| formula | space group | functional | remark | result |
|---|---|---|---|---|
| FePt (iron platinum) | No. 12 | r²SCAN | - | ρλ along the worst axis 14.4 ×10⁻¹⁶ Ω m²; spin polarization P of the electric current 52 % |
| FeRuO4 | No. 14 | r²SCAN+U | - | shear elastic modulus 97.1 GPa; Young modulus 253 GPa; Poisson's ratio 0.30; ρ_calc 5.81 g/cm3; bulk modulus 210 GPa; universal elastic anisotropy (A_U) 2.0 |
| KHo(SO4)2·H2O | P21/c | HSE | 4f levels left out | theoretical energy band gap 7.63 eV |
| pyrite-type palladium pernitride | No. 205 | r²SCAN | - | 4d-projected local density of states at the Fermi level per eV per palladium atom 0.059; 2p-projected local density of states at the Fermi level per eV per nitrogen atom 0.021 |
| La2ZnSnO6 | No. 148 | r²SCAN | - | ρ_calc 7.10 g/cm3 |
| Zr2Ti5Co2Rh | P4/mbm | r²SCAN | - | wavelength at the reflectance minimum 480 nm; reflectance R(λ_dip) 53 % |
| Pd3S8 | No. 148 | r²SCAN | - | reflectivity at 450 nm 22 %; reflectivity at 550 nm 28 %; reflectivity at 633 nm 51 %; reflectivity at 650 nm 54 % |
| SrRh2Ga3 | No. 191 | r²SCAN | - | wavelength at the reflectance minimum 620 nm; reflectance R(λ_dip) 38 % |
| Ca3Pd2Al9 | No. 71 | r²SCAN | - | ε_1 at 633 nm -5.2; imaginary permittivity ε″ at 633 nm 23 |
| Ti3CrIr2 | No. 65 | r²SCAN | - | 11 component of the elastic stiffness tensor in Voigt notation 373 GPa; 12 component of the elastic stiffness tensor in Voigt notation 170 GPa; 13 component of the elastic stiffness tensor in Voigt notation 142 GPa; 22 component of the elastic stiffness tensor in Voigt notation 376 GPa; 23 component of the elastic stiffness tensor in Voigt notation 137 GPa; 33 component of the elastic stiffness tensor in Voigt notation 400 GPa |
| K3OBr | No. 127 | HSE | - | theoretical energy band gap 2.22 eV |
| Ba2Eu3Si7 | No. 189 | r²SCAN | - | ⟨V_Bader⟩(Ba) 28.5 Å3; ⟨V_Bader⟩(Eu) 21.7 Å3; ⟨V_Bader⟩(Si) 26.1 Å3 |
| PbEu3I8 | No. 156 | r²SCAN+rVV10 | - | m_e* (DOS) 0.58 m_0; effective density of states in the conduction band at 300 K 1.1e+19 per cm³; energy separation to the next conduction band of the same spin 0.79 eV; separation between the spin-up and spin-down conduction band minima 0.00 eV; hole effective mass m_p* 19 m_0; valence-band density-of-states effective mass 12 m_0 |
| Y3BiRu4O14 | No. 166 | HSE | - | theoretical direct band gap 1.66 eV |
| Y2BiF11 | Ibam | r²SCAN | - | volume 15.5 A^3/atom |
| PuZrN2Te | P21/m | r²SCAN | - | theoretical band gap E_g of the nonmetallic spin channel 1.28 eV |
| TaNb2C3 | No. 12 | r²SCAN | - | ratio of absorption cross-section to particle volume for a small sphere suspended in water at wavelengths of 400 to 700 nm 23 μm²/μm³; ratio of absorption cross-section to particle volume for a small sphere suspended in water at wavelengths of 700 to 1350 nm 5.2 μm²/μm³ |
| MgZr2Ni | P4mm | r²SCAN | - | electric field gradient (EFG) V_zz at magnesium nuclei -0.31 ×10²¹ V/m²; quadrupole asymmetry parameter for magnesium 0.00; Mg quadrupolar coupling magnitude 1.51 MHz; highest NQR transition frequency for Mg 0.452 MHz; electric field gradient (EFG) V_zz at nickel nuclei -1.32 ×10²¹ V/m²; quadrupole asymmetry parameter for nickel 0.00 |
| Ba2ThMoO6 | I4/m | r²SCAN+U | - | volume 15.9 A^3/atom |
| CaNpP2 | No. 166 | r²SCAN | - | average QTAIM charge of Ca 1.45 e; average QTAIM charge of Np 1.72 e; average QTAIM charge of P -1.59 e |
| Sr2MnSbO6 | No. 87 | r²SCAN+U | - | Mn quadrupolar coupling magnitude 16.6 MHz; highest NQR transition frequency for Mn 4.97 MHz; electric field gradient (EFG) V_zz at antimony nuclei -10.1 ×10²¹ V/m²; quadrupole asymmetry parameter for antimony 0.00; Sb quadrupolar coupling magnitude 132 MHz; highest NQR transition frequency for Sb 39.7 MHz |
| Sr2PdGaN | No. 11 | r²SCAN | - | unscreened free-carrier plasma energy ħω_p 2.74 eV; lowest bare plasma energy over all polarisations 1.65 eV; position of the lowest plasmon resonance 10.42 eV; solar energy absorption of an opaque layer 52 %; daylight transmittance of a 10 nm film 57 %; energy width ΔE of the hyperbolic window 0.55 eV |
| Hf3TaMn4 | No. 123 | r²SCAN | metallic, and in good metals electrons carry most of the heat | B/G ratio 1.90; speed of sound (longitudinal) 4.32 km/s; shear-wave speed c_s 2.40 km/s; average sound velocity 2.67 km/s; Debye temperature 314 K; minimum phonon thermal conductivity 0.79 W m⁻¹ K⁻¹ |
| CsMnSe2 | No. 15 | r²SCAN+rVV10 | - | average QTAIM charge of Cs 0.80 e; average QTAIM charge of Mn 1.04 e; average QTAIM charge of Se -0.92 e |